Computed values

Within PBE0-D3(BJ)/SMD//B3LYP-D4, the silicon nitride wet-etch step in which water, aided by H3PO4, cleaves the Si-N bond of the model cluster Si(NHSiH3)2(OH)-NHSiH3 in aqueous solution (explicit solvation by 3 further H2O, 1 mol dm⁻³ etchant, by an associative mechanism) (remark: this method missed its lab check; ωB97M-V's Si-N barriers are far below those from measured etch rates) is found to have an effective activation Gibbs energy at 25 °C (maximum rise above the lowest preceding minimum, reactants included) of 56.4 kJ mol⁻¹ and a log10 of the reaction rate per bond in 1/s from the Eyring equation at 25 °C with 1 M etchant of 2.9.

A C atom (bonded to H, O and 2 C) of intact adsorbed iPrOH on surface-hydroxylated m-HfO2(-111) (2.3 OH_t and 2.3 OH_br per nm²) (at a coverage of 0.76/nm²) was studied in r2SCAN ΔSCF on r2SCAN+rVV10 geometries (remark: not checked against measurements), where its core-level C 1s binding-energy shift (relative to C bonded to H, O and 2 C in gaseous iPrOH) equals -0.58 eV, its initial-state part of the C 1s shift (relative to C bonded to H, O and 2 C in gaseous iPrOH) equals 0.70 eV and its final-state (screening) part of the C 1s shift (relative to C bonded to H, O and 2 C in gaseous iPrOH) equals -1.28 eV.

tetragonal Al1 Cu1 Pt2 [P4/mmm, no. 123] (r2SCAN-relaxed structure) was studied in r2SCAN + spin-orbit coupling + Boltzmann transport with a constant mean free path (remark: the same calculation in r2SCAN missed its lab check), where its initial slope dρ_H/dB of the ordinary Hall resistivity for B ∥ a at 295 K (negative if electron-like) equals 3.63 ×10⁻¹⁰ m³/C, its low-field ordinary RH (295 K, H ∥ c) equals 9.41 ×10⁻¹⁰ m³/C and its ordinary Hall effect (OHE) coefficient averaged over orientations at 295 K (weak field, negative for electrons) equals 5.56 ×10⁻¹⁰ m³/C.

C at a vacancy trap site in cubic Rh [Fm-3m, no. 225] (C 5-fold coordinated to Rh, vacancy creation included, relative to C in diamond) was studied in PBEsol on rescaled r2SCAN geometries (remark: not checked against measurements), where its heat of solution without zero-point correction equals 2.54 eV.

the gas-phase transition state leading from Pt(PF3)3 and Si2H6 to the oxidative-addition product Pt(SiH3)2(PF3)3 (singlet pathway) was studied in ωB97X-D3(BJ), where its abs(ν_imag) equals 164 cm-1 and its Hirshfeld fragment charge (first reactant) equals 0.10 e.

Within rev-vdW-DF2, CpH adsorbed on Al-terminated Al3Ti(110) is found to have a vibrational zero-point energy change accompanying adsorption of 0.02 eV, a Bader charge on the adsorbate (net) of -0.88 e, an adsorption-induced work function change at a coverage of one adsorbate per 1.4 nm² of -0.19 eV and a top harmonic vibrational frequency of the adsorbed species of 3112 cm-1.

Within rev-vdW-DF2, the band of the symmetric N-H stretch of weakly hydrogen-bonded NH2 bonded to Si (3 modes per cell) at the reacting site before the step N-H* + Si(nPr)Cl3 → N-Si(nPr)Cl2* + HCl on β-Si3N4(0001) functionalized with NH2 at 6.0/nm² and NH at 6.0/nm² (cell area 1.5 nm²) (remark: such values missed their lab check in r2SCAN+rVV10) is found to have an intensity-weighted mean harmonic frequency of 3391 cm-1.

Within rev-vdW-DF2//PBE0-D3(BJ), the gas-phase reaction Zr(CH3)2Cp2 → ZrCp2 + C2H6 (remark: not checked against measurements) is found to have a reaction enthalpy at 298 K of 165.0 kJ mol⁻¹.

a β-Ga2O3 film (C2/m phase, (010) orientation, free-standing, 10 cation layers) (7 adsorbed HF per face per 69 Å² surface unit cell, indices based on a 12.2 × 3.0 × 5.8 Å unit cell) was studied in r2SCAN+rVV10 (remark: not checked against measurements), where its mean effective coordination number CN_eff for cation plane 1 from the top surface and its counterpart from the bottom surface equals 5.5, its mean effective coordination number CN_eff for cation plane 2 from the top surface and its counterpart from the bottom surface equals 4.9, its mean effective coordination number CN_eff for cation plane 3 from the top surface and its counterpart from the bottom surface equals 4.9, its mean effective coordination number CN_eff for cation plane 4 from the top surface and its counterpart from the bottom surface equals 4.9 and its mean effective coordination number CN_eff for cation plane 5 from the top surface and its counterpart from the bottom surface equals 4.9.

Within r²SCAN, Mg on Ga's site in wurtzite GaN [P63mc] (in its lowest form at each charge) (remark: unreliable, as a carrier is only weakly bound; not checked against measurements) is found to have a lowest eigenvalue of the elastic dipole tensor in charge state 0 (positive for lattice expansion) of 2.7 eV, an intermediate eigenvalue of the elastic dipole tensor in charge state 0 (positive for lattice expansion) of 2.7 eV and a largest principal value of the elastic dipole tensor in charge state 0 (positive for lattice expansion) of 4.5 eV.

the gas-phase reaction IrF3 → IrF2 + F was studied in ωB97M(2)//PBE0-D3(BJ) (remark: not checked against measurements), where its bond dissociation enthalpy at 298 K equals 302.2 kJ mol⁻¹.

An O atom (bonded to 1 Si at 1.60 Å and 1 Al at 1.76 Å with an angle of 143°; 1.4 Å into the amorphous SiO2 from the interface) in a stack of amorphous SiO2 capped with amorphous Al2O3 was studied in HSE (remark: one small model of the interface), where its q_IAO(O) in the ground state equals -0.93 e.